First-principles data

With DFT (r2SCAN), we obtain for the Sr-In-Ga compound Sr6InGa2 (Immm) an E_f of -0.35 eV per atom.
With DFT (r2SCAN), we obtain for the Y-Sc-Cu compound Y3ScCu4 (P4/mmm) an interband part of Im ε(ω) at a photon energy of 3 eV of 6.7 and an interband part of Im ε(ω) at a photon energy of 5 eV of 8.1.
Calculations on Fe3O16P2 (P-1) with r2SCAN+U+rVV10 yield a computed bandgap energy of 1.42 eV.
Calculations on Cs5As2Br2 (Cmce) with r2SCAN+rVV10 yield a computed bandgap energy of 0.27 eV.
Calculations on Ag3Sc3HfS8 (silver scandium hafnium sulfide) (C2/m) with DFT (r2SCAN) yield a bulk modulus B_0 of 36 GPa.
Calculations on La2SeS2 (P-3m1) with r2SCAN+rVV10 yield a modulus of rigidity (G) of 24.1 GPa, an elastic modulus of 64.1 GPa, a Poisson's ratio of 0.33, a D_calc of 5.03 g/cm3, a K of 60.4 GPa and an elastic anisotropy index Aᵁ of 1.3.
With DFT (r2SCAN), we obtain for Pd5CdP (palladium cadmium phosphide) (P4/mmm) an interband part of Im ε(ω) at a photon energy of 0.5 eV of 42, an interband part of Im ε(ω) at a photon energy of 0.75 eV of 43, an interband part of Im ε(ω) at a photon energy of 1 eV of 37, an interband part of Im ε(ω) at a photon energy of 1.25 eV of 28, an interband part of Im ε(ω) at a photon energy of 1.5 eV of 30 and an interband part of Im ε(ω) at a photon energy of 2 eV of 21.
With r2SCAN+rVV10, we obtain for C13H10BrNO (P-1) a m*_DOS (electrons) of 9.8 m0, a 300 K effective density of conduction-band states N_C of 7.6e+20 cm^-3, an energy separation to the next conduction band of 0.00 eV, an effective mass of holes of 8.3 m0, a hole DOS effective mass of 6.7 m0 and a valence band effective density of states N_v at 300 K of 4.3e+20 cm^-3.
Calculations on Ni4CuGe (nickel copper germanide) (C2/m) with DFT (r2SCAN) yield an E_f of -0.08 eV per atom.
With r2SCAN+rVV10, we obtain for C15H6F4Hg2N2O (P2_1) an E_f of -0.16 eV per atom.
Calculations on IrP3O9 (Cc) with r2SCAN shifted to the HSE06 gap yield a refractive index n_b at 589 nm of 1.74, a refractive index for 589 nm light polarised at an angle of 50° to the a-axis of 1.74 and a refractive index (589 nm, 13° from c) of 1.78.
With DFT (r2SCAN), we obtain for the V-Pd-Pt compound V2Pd3Pt4 (C2/m) (remark: metallic, and in good metals electrons carry most of the heat) a K/G of 2.29, a longitudinal wave velocity of 4.79 km/s, a transverse sound velocity of 2.52 km/s, a mean sound speed of 2.81 km/s, a Debye temperature of 343 K and an amorphous limit of the lattice thermal conductivity of 0.91 W m⁻¹ K⁻¹.
Calculations on Ba2B2O5 (P2_1/c) with DFT (r2SCAN) yield an average net Bader charge per Ba atom of 1.64 e, an average net Bader charge per B atom of 2.40 e and an average net Bader charge per O atom of -1.61 e.
Calculations on C14 Mg2Er with DFT (r2SCAN) yield an Er 5d PDOS per atom integrated over occupied states of 2.4 and a barycentre of the filled part of the Er 5d band referenced to the Fermi energy of -1.22 eV.
With DFT (r2SCAN), we obtain for Gd2Ni3Si5 (gadolinium nickel silicide) (Ibam) an elastic tensor component C11 of 241 GPa, an elastic tensor component C12 of 105 GPa, an elastic tensor component C13 of 91.6 GPa, an elastic tensor component C22 of 231 GPa, an elastic tensor component C23 of 89.0 GPa and an elastic tensor component C33 of 223 GPa.
Calculations on MgCoMn3O8 (R-3m) with r2SCAN+U yield a Curie transition temperature of 77 K, a magnetic transition temperature (MFA) of 151 K, a Weiss temperature θ_W of 52 K, a bandwidth of spin-wave excitations of 48 meV, a spin-wave exchange stiffness D of 38 meV Å² and an exchange stiffness parameter of 0.63 pJ/m.
Calculations on the Hf-Cr-Ru compound Hf5CrRu4 (Pmma) with DFT (r2SCAN) yield an average net Bader charge per Hf atom of 1.45 e, an average net Bader charge per Cr atom of -0.79 e and an average net Bader charge per Ru atom of -1.61 e.
Calculations on Sr2AcGaO5 (I4/mcm) with hybrid DFT (HSE06) yield a computed smallest direct gap of 4.94 eV, a computed SOC-corrected band gap of 4.92 eV and a computed lowest direct energy gap with spin–orbit effects of 4.92 eV.
With r2SCAN+rVV10, we obtain for C4H8CdF4MoN2O4 (P3_221) an average net Bader charge per F atom of -0.73 e.
Calculations on KZrF5·H2O (P2_1/c) with DFT (r2SCAN) yield an average net Bader charge per K atom of 0.91 e, an average net Bader charge per Zr atom of 2.87 e, an average net Bader charge per O atom of -1.26 e, an average net Bader charge per H atom of 0.65 e and an average net Bader charge per F atom of -0.77 e.
With DFT (r2SCAN), we obtain for LaYGaGe (lanthanum yttrium gallium germanide) (Amm2) a Ge 4p PDOS per atom integrated over occupied states of 3.0 and a barycentre of the filled part of the Ge 4p band referenced to the Fermi energy of -2.40 eV.
Calculations on K2PmDySe4 (potassium promethium dysprosium selenide) (P2/m) with hybrid DFT (HSE06) (remark: 4f levels left out) yield a computed bandgap energy of 2.64 eV.
With DFT (r2SCAN), we obtain for CoSi (cobalt silicide) (C2/m) a Co 3d PDOS per atom integrated over occupied states of 8.1, a barycentre of the filled part of the Co 3d band referenced to the Fermi energy of -2.75 eV, a Si 3p PDOS per atom integrated over occupied states of 2.8 and a barycentre of the filled part of the Si 3p band referenced to the Fermi energy of -5.88 eV.
With DFT (r2SCAN), we obtain for ScInS2 (scandium indium sulfide) (P6_3/mmc) an E_above_hull of 42 meV per atom, an energy of cohesion of 4.59 eV per atom and a D_calc of 4.13 g/cm3.